First-principles data

| Crystal | Space group | Case | Functional | Result |
|---|---|---|---|---|
| gallium antimonate (GaSbO4) | P2/c, monoclinic | - | PET-OMAD-S (machine-learned potential) | cell volume per atom 10.7 Å³/atom |
| TiCu2Al | P6_3/mmc, hexagonal | (0001)-plane biaxial strain: +0.75% | r²SCAN-L | density of electronic states g(E) within roughly 0.2 eV on either side of the Fermi level 0.443 states/eV per atom; E(ε) − E(0) 0.456 meV per atom; average in-plane stress (σ_xx + σ_yy)/2 (tensile > 0) 2.314 GPa |
| Pb2TaO4 | I4/mmm, tetragonal | - | SCAN+rVV10 | E_form -1.92 eV atom⁻¹ |
| MgCuZn2O4 | I-42m, tetragonal | 2 GPa | CHGNet 0.3.0 (machine-learned potential) | cell volume per atom 12.0 Å³/atom |